Task: estimate the r2SCAN+rVV10 result for NaHfON (space group R3m).
Answer: magnetization M 0.00 μ_B/atom

Task: estimate the HSE06 result for CsPt2ScTe6 (space group No. 162).
Answer: calculated bandgap 0.84 eV

Task: estimate the r2SCAN+rVV10 result for BaMg4SiAs2 (space group P4/mmm).
Answer: average volume per atom 24.0 A^3/atom

Task: estimate the HSE06 result for Sr2LaInSe4 (space group Cmmm).
Answer: calculated minimum direct band gap 2.05 eV

Q: What does HSE06+D3 give for VPSe3 (space group No. 148)?
A: The average volume per atom is 21.0 A^3/atom.

Task: estimate the PBE result for full-Heusler Co2HfSn.
Answer: maximum atomic magnetic moment μ_max 1.08 Bohr magnetons, μ0M 0.38 T, absolute value of the spin polarization at EF 100 % and ferromagnetic stabilization energy relative to the lowest competing magnetic order 70 meV per magnetic atom
Experiment gives it a saturation moment per atom of 0.393 μB (Heusler).

Q: What does r2SCAN+U give for BaFeO2 (space group No. 139)?
A: The maximum atomic magnetic moment μ_max is 3.92 Bohr magnetons, the μ0M is 0.00 T and the ferromagnetic stabilization energy relative to the lowest competing magnetic order is -112 meV per magnetic atom.

Q: What does r2SCAN give for BaLaCuMnO6 (space group No. 216)?
A: The E_form is -2.33 eV per atom.